Zn5Tl2S8 [I-4m2] / r2SCAN / lowest zone-center optical phonon frequency (negative if imaginary) 39.42 1/cm / average lattice thermal conductivity at 300 K 5.381 W/m·K / lattice contribution to the thermal conductivity normal to the c axis at 300 K 5.158 W/m·K / κL along the c axis at 300 K 5.828 W/m·K / isotopically pure lattice thermal conductivity κ_pure at 300 K, averaged over x, y and z 5.463 W/m·K
AgCo₂Y [P4/mmm, #123], on the lattice of ScCo2Ag / HSE06 / calculated band gap 0.00 eV
ordered K₁.₂₅Li₀.₇₅O [P-43m, #215] / MACE-MPA-0 (machine-learned potential) / cell volume per atom 18.5 Å³ per atom
Ni₂FeTe₄ [C2/m, #12] / PBEsol / cell volume per atom 19.2 Å³ per atom
AlZnLa [Imm2, #44], -2% biaxial strain in the (001) plane / r2SCAN / lowest zone-center optical phonon frequency (negative if imaginary) 65.21 1/cm
CoFeS₂ [P-4m2, #115] / r2SCAN+SOC / density of states within about 0.2 eV of the Fermi energy 0.371 states/eV per atom
Nb₅TaN₆ [P-62m, #189] / r2SCAN / formation energy -1.30 eV atom⁻¹
CoRu₄Mo [R3, #146], +1.6% biaxial strain in the (0001) plane / r2SCAN / cell volume per atom 13.6 Å³ per atom
CoCaLiH₆ [F-43m, #216], +2% biaxial strain in the (110) plane, other dimensions held / PBEsol (remark: without LO-TO splitting) / highest phonon wavenumber at q = 0 (without LO–TO splitting) 1875 1/cm
NbPt [P4/mmm] / PET-OMat-S (machine-learned potential) / elastic stiffness coefficient c44 138.2 GPa / ν_VRH 0.280 / aggregate compressional wave velocity VP 5.093 km s⁻¹ / polycrystalline transverse sound velocity 2.814 km s⁻¹ / Debye temperature ΘD from the average sound velocity 366.7 K
Pd₂MgAs [Fm-3m, #225] / WC (remark: without LO-TO splitting) / highest phonon wavenumber at q = 0 (without LO–TO splitting) 266 1/cm
LaAg2Al2 [I4/mmm], at 6 GPa / LDA (remark: without LO-TO splitting) / highest phonon wavenumber at q = 0 (without LO–TO splitting) 391 1/cm
ZnMgSeS [P1, #1], +2.4% biaxial strain in the (001) plane / r2SCAN / unit cell dimension a 3.940 Å / b-axis length 6.382 Å / unit cell dimension c 7.463 Å / ρ_calc 3.650 g/cm^3 / mean NN distance 2.421 Å / shortest bond length from S to its first coordination sphere 2.322 Å
CdSb₂ [Pna2₁, #33] / r2SCAN / lowest zone-center optical phonon frequency (negative if imaginary) 30.97 1/cm / average lattice thermal conductivity at 300 K 3.386 W/m·K / isotopically pure lattice thermal conductivity κ_pure at 300 K, averaged over x, y and z 3.402 W/m·K
AlGaPdNi [F-43m, #216] / r2SCAN / density of states within about 0.2 eV of the Fermi energy 0.362 states/eV per atom / average Fermi velocity 8.723 10⁵ m/s / free-carrier plasma energy averaged over all directions 7.668 eV / (ρλ)_avg over directions 7.676 10⁻¹⁶ Ω m²
MoTiN₂ [P-6, #174] / r2SCAN-L / cell volume per atom 10.5 Å³ per atom
TlPS₃ [Immm, #71], on the lattice of CsPS3 / HSE06 / calculated band gap 2.94 eV
Ga3NPSb [P3m1] / r2SCAN / cell volume per atom 19.8 Å³ per atom
LaZrSbO6 [P312] / vdW-DF-cx / cell volume per atom 14.7 Å³ per atom
Au₂ScSb [I4/mmm, #139] / r2SCAN+SOC / density of states within about 0.2 eV of the Fermi energy 0.367 states/eV per atom / average Fermi velocity 7.742 10⁵ m/s
CuK₄CsO₂S [P4/mmm, #123] / HSE06 / cell volume per atom 28.5 Å³ per atom
Mg₂C₃ [C2/m, #12], +3% biaxial strain in the (100) plane / HSE06 / largest C–ligand distance in the first coordination shell 1.321 Å / strain perpendicular to the (100) plane -2.877 %
Kr [P6₃/mmc, #194], at 2 GPa / LDA / cell volume per atom 31.9 Å³ per atom
VIrMn [P63/mmc] / LDA / density of states within about 0.2 eV of the Fermi energy 1.038 states/eV per atom